First-principles data

With DFT-LDA, we obtain for Te_{Cl} in monoclinic CdC4N2H4Cl2 in C2/m (site fraction 1/4) (remark: doubtful) a ΔE_sub of 3.3 eV.
Calculations on N_{C} in hexagonal Hf4C2SbTe in P-6m2 (site fraction 1/8) with optPBE-vdW yield a ΔE_sub of -1.0 eV.
With PET-OMat-S (machine-learned potential), we obtain for Pt_{Au} in L12 Cu3Au in Pm-3m (site fraction 1/8) a ΔE_sub of -0.5 eV.
With hybrid DFT (HSE06), we obtain for In_{Al} in tetragonal Al2Se3 in I41md (site fraction 1/16) (remark: doubtful: it includes the strain energy of another functional's geometry) a ΔE_sub of 0.9 eV.
With DFT (PBEsol), we obtain for Mo substituting for Nb in Ta2NbSb in P42/mmc (1 in 8) a ΔE_sub of 0.3 eV.
Calculations on Sb_{Zr} in cubic V2ZrO7 in Pa-3 (site fraction 1/4) with hybrid DFT (HSE06) (remark: doubtful: it includes the strain energy of another functional's geometry) yield a ΔE_sub of 8.2 eV.
With DFT (r2SCAN), we obtain for Zn_{In} (site 1 of 3) in monoclinic GaIn2Ag3Se6 in C2 (site fraction 1/4) a ΔE_sub of 0.6 eV.
Calculations on vanadium substituting for Mo in trigonal MoTiW2S8 in P3m1 (site fraction 1/4) with PET-OMAD-S (machine-learned potential) (remark: doubtful: it includes the strain energy of another functional's geometry) yield a ΔE_sub of -0.1 eV.
With PET-MAD-S 1.6 (machine-learned potential), we obtain for Ga_{Al} (9-fold site) in orthorhombic Al3Pd in Pnma (site fraction 1/24) a ΔE_sub of 0.2 eV.
Calculations on Sb_{Se} (site 4 of 4) in 4Ha-NbSe2 (site fraction 1/24) with PET-MAD-S 1.6 (machine-learned potential) (remark: doubtful: it includes the strain energy of another functional's geometry) yield a ΔE_sub of 1.9 eV.
Calculations on S_{P} in orthorhombic Rh3P2 in C222 (site fraction 1/12) with hybrid DFT (HSE06) yield a ΔE_sub of 0.8 eV.
Calculations on Fe_{Pt} (10-fold site) in orthorhombic Pt7ZrGe2 in Fmmm (site fraction 1/21) with SevenNet-l3i5 (machine-learned potential) yield a ΔE_sub of 0.9 eV.
Calculations on As_{Zn} in perovskite ZnGeO3 in Pnma (site fraction 1/8) with DFT (r2SCAN) yield a ΔE_sub of 4.3 eV.
With PET-OMat-S (machine-learned potential), we obtain for Cu substituting for Ni in Ni2AgSn4 in R-3m (1 in 8) a ΔE_sub of 0.6 eV.
With hybrid DFT (HSE06), we obtain for In_{Al} in tetragonal AlZn2CuTe4 in I-42m (site fraction 1/5) a ΔE_sub of 0.4 eV.
Calculations on Se_{O} (4-fold site) in monoclinic TaLuO4 in P2/c (site fraction 1/16) with hybrid DFT (HSE06) yield a ΔE_sub of 5.3 eV.